First-principles data

* B20 CoSi [P2$_1$3], Nb substitutional on Si, substituted fraction x = 1/16: DFT-r2SCAN cell length a 4.420 angstrom, average distance from the dopant site to its 13 nearest neighbors 2.590 angstrom, change in cell volume per atom 2.535 %
* YMoO$_3$ [Pnma], (100) facet, film thickness 11.8 Å: DFT-r2SCAN (remark: not the ground state) net magnetic moment μ 0.6 μB per atom
* YFeGe$_2$ [R-3m], (11-20) facet, film thickness 6.0 Å: DFT-HSE06 (remark: not the ground state) DOS near E$_F$ (about ±0.2 eV) 0.343 states/eV per atom, degree of spin polarisation around E$_F$ 20.03 %, largest atomic spin magnetic moment 2.891 μ_B
* A-type Ho$_2$O$_3$: DFT-HSE06 (remark: not the ground state) computed VBM–CBM gap 5.6 eV; vs experiment: Ho2O3 (Ia-3): band gap = 5.3 eV
* Rh$_3$S$_8$ [R-3], Se substitutional on S (4-fold site), substituted fraction x = 1/24: DFT-r2SCAN DOS near E$_F$ (about ±0.4 eV) 0.333 states/eV per atom
* Sn$_2$GeSiO$_8$ [P2/m], neutral Si antisite on the Sn site, 48-atom supercell, elemental reference states: DFT-PBEsol ΔE$_f$ -2.7 eV
* FeCoHfSi$_2$ [I-4m2], neutral Fe-site vacancy, 25-atom supercell, elemental reference states: N12 (remark: doubtful: it includes the strain energy of another functional's geometry) ΔE$_f$ 1.8 eV
* Mg$_3$HgTe$_2$Se$_2$ [Cmm2]: WC longitudinal wave speed c$_L$ in a polycrystal 3.540 km/s, transverse acoustic velocity v$_T$ in polycrystalline form 1.585 km/s, elastic Debye temperature θ$_D$ 170.4 K
* Ta$_2$W$_2$MoS$_{10}$, neutral Ta antisite on the W site (site 1 of 2) in a sheet, supercell of 30 atoms: optPBE-vdW workfunction 5.9 eV
* BeZn$_3$Se$_4$ [P-43m], Cl substitutional on Se, substituted fraction x = 1/16: DFT-PBEsol net spin magnetization integrated over the cell 0.926 μ_B, largest atomic spin magnetic moment 0.050 μ_B
* LaAuInGa$_2$ [Imm2]: PET-OMat-S (machine-learned potential) formation energy from the elements -0.6 eV atom⁻¹
* Hf$_3$MoRu$_2$, (110) film, ~11 Å thick, outermost Ru replaced by Ir: DFT-PBEsol average nearest-neighbor distance 2.743 angstrom, vertical height h between the lowest and highest atoms 9.227 angstrom, distance from a substituted site to the nearest host atom in the film 2.669 angstrom
* Cr$_2$FeAl [F-43m], neutral Cr-site vacancy (next to 4 Cr and 4 Fe), supercell of 32 atoms: DFT-PBEsol (remark: doubtful) average outward displacement of the defect's nearest neighbors -0.019 angstrom, greatest distance moved by any host atom 0.066 angstrom
* BaLaPd$_2$Ga$_2$ [P-3m1]: HSEsol DOS near E$_F$ (about ±0.4 eV) 0.645 states/eV per atom
* WRuNi$_2$ [I4/mmm], (100) facet, film thickness 5.4 Å: WC workfunction 4.4 eV
* AlPSe$_3$ [R3], sheet, 1L: vdW-DF3-opt2 (remark: doubtful) conduction band minimum below the vacuum level 4.1 eV